Calculated properties

| Formula | Case | Theory | Remark | Segregation energy from the film's middle (negative if favorable) [eV per Ce] |
|---|---|---|---|---|
| isolated slab with 6 metal-atom layers built from bulk P21/c HfO₂ in the (1̄11) orientation | bare, doped with 1 Ce for Hf per 44 Å² cell, dopants in the outermost cation layer | r2SCAN on r2SCAN+rVV10 geometries | the same calculation in r2SCAN+rVV10 missed its lab check | -1.218 |